Calculations on monoclinic Zn4BiSb7 (space group #4) (temperature: 600, bands: hse06, carriers: electrons, doping: 19) with AMSET without the carriers' screening of phonons (r2SCAN's bands fitted to HSE06's, with spin-orbit coupling) yield a rate at which polar phonons scatter electrons in the pure crystal at 600 K of 14.8 per ps and a Seebeck coefficient with 10¹⁹ electrons per cm³ at 600 K by AMSET of -430 μV/K. Calculations on PdBr2 (space group Pnnm) (temperature: 600, carriers: electrons, doping: 19) with r2SCAN yield a rate at which polar phonons scatter electrons in the pure crystal at 600 K of 135.9 per ps, an electrons' deformation potential of 0.5 eV, an electronic permittivity, as AMSET was given it of 6.4, a static permittivity, as AMSET was given it of 7.2, a polar phonon's effective energy of 12 meV and a longitudinal modulus, as AMSET was given it of 19 GPa. With AMSET without the carriers' screening of phonons (r2SCAN's bands fitted to HSE06's, with spin-orbit coupling), we obtain for rhombohedral Sb2TeSe2 (space group #160) (temperature: 600, bands: hse06, carriers: electrons, doping: 19) a rate at which polar phonons scatter electrons in the pure crystal at 600 K of 56.2 per ps and a Seebeck coefficient with 10¹⁹ electrons per cm³ at 600 K by AMSET of -143 μV/K. Calculations on trigonal Sn2GeTe3 (space group #156) (temperature: 600, bands: hse06, carriers: electrons, doping: 19) with AMSET without the carriers' screening of phonons (r2SCAN's bands fitted to HSE06's, with spin-orbit coupling) yield a rate at which polar phonons scatter electrons in the pure crystal at 600 K of 43.7 per ps and a Seebeck coefficient with 10¹⁹ electrons per cm³ at 600 K by AMSET of -305 μV/K. With AMSET without the carriers' screening of phonons (r2SCAN's bands fitted to HSE06's, with spin-orbit coupling), we obtain for orthorhombic CdAsP (space group #24) (temperature: 600, bands: hse06, carriers: electrons, doping: 19) a rate at which polar phonons scatter electrons in the pure crystal at 600 K of 77.5 per ps and a Seebeck coefficient with 10¹⁹ electrons per cm³ at 600 K by AMSET of -292 μV/K. Calculations on rhombohedral ordered KNaSnSbI0.5Br0.5 (space group #160) (temperature: 600, bands: hse06, carriers: electrons, doping: 19) with AMSET without the carriers' screening of phonons (r2SCAN's bands fitted to HSE06's, with spin-orbit coupling) yield a rate at which polar phonons scatter electrons in the pure crystal at 600 K of 135.7 per ps and a Seebeck coefficient with 10¹⁹ electrons per cm³ at 600 K by AMSET of -438 μV/K. Calculations on tetragonal ZnSb2 (space group #92) (temperature: 600, bands: hse06, carriers: electrons, doping: 19) with AMSET without the carriers' screening of phonons (r2SCAN's bands fitted to HSE06's, with spin-orbit coupling) yield a rate at which polar phonons scatter electrons in the pure crystal at 600 K of 13.7 per ps and a Seebeck coefficient with 10¹⁹ electrons per cm³ at 600 K by AMSET of -486 μV/K. With AMSET without the carriers' screening of phonons (r2SCAN's bands fitted to HSE06's, with spin-orbit coupling), we obtain for rhombohedral RhIrS3 (space group #148) (temperature: 600, bands: hse06, carriers: electrons, doping: 19) a rate at which polar phonons scatter electrons in the pure crystal at 600 K of 12.0 per ps and a Seebeck coefficient with 10¹⁹ electrons per cm³ at 600 K by AMSET of -584 μV/K. With AMSET without the carriers' screening of phonons (r2SCAN's bands fitted to HSE06's, with spin-orbit coupling), we obtain for SnTe (space group Pnma) (temperature: 600, bands: hse06, carriers: electrons, doping: 19) a rate at which polar phonons scatter electrons in the pure crystal at 600 K of 59.2 per ps and a Seebeck coefficient with 10¹⁹ electrons per cm³ at 600 K by AMSET of -282 μV/K. With AMSET without the carriers' screening of phonons (r2SCAN's bands fitted to HSE06's, with spin-orbit coupling), we obtain for GeSbSe (space group Pnna) (temperature: 600, bands: hse06, carriers: electrons, doping: 19) a rate at which polar phonons scatter electrons in the pure crystal at 600 K of 84.9 per ps and a Seebeck coefficient with 10¹⁹ electrons per cm³ at 600 K by AMSET of -364 μV/K. With AMSET without the carriers' screening of phonons (r2SCAN's bands fitted to HSE06's, with spin-orbit coupling), we obtain for tetragonal ZnSiSb2 (space group #122) (temperature: 600, bands: hse06, carriers: electrons, doping: 19) a rate at which polar phonons scatter electrons in the pure crystal at 600 K of 8.7 per ps and a Seebeck coefficient with 10¹⁹ electrons per cm³ at 600 K by AMSET of -387 μV/K. With AMSET without the carriers' screening of phonons (r2SCAN's bands fitted to HSE06's, with spin-orbit coupling), we obtain for Ag2ZnSiTe4 (space group I-42m) (temperature: 600, bands: hse06, carriers: electrons, doping: 19) a rate at which polar phonons scatter electrons in the pure crystal at 600 K of 36.3 per ps and a Seebeck coefficient with 10¹⁹ electrons per cm³ at 600 K by AMSET of -224 μV/K.